DFT results

Cs2PdC2 in P-3m1 / r2SCAN / E_f: -0.11 eV atom⁻¹
CoPtNi in P3m1 / PET-OMat-S (machine-learned potential) / K0: 208 GPa